According to r2SCAN meta-GGA, Co3PO7 [R3m] has a largest single-site spin moment (m_max) of 2.910 μ_B.
At the DFT (PBE) level, Ca3Mn2Ga2 [Pbcm] shows a largest single-site spin moment (m_max) of 3.390 μ_B.
At the r2SCAN meta-GGA level, V2Mn2InO10 [C2/m] shows a largest single-site spin moment (m_max) of 3.310 μ_B.
At the r2SCAN meta-GGA level, K3B2V3O12 [P-62m] shows a largest single-site spin moment (m_max) of 0.000 μ_B.